Calculations on the (001) surface of Hf2N (Pnnm) (8.0 Å film) with SevenNet-0 (machine-learned potential) yield a surface formation energy of 1.76 J/m2. With r2SCAN meta-GGA, we obtain for the K3BAs2(110) surface (C2/c) (12.6 Å thick) a surface formation energy of 0.26 J/m2.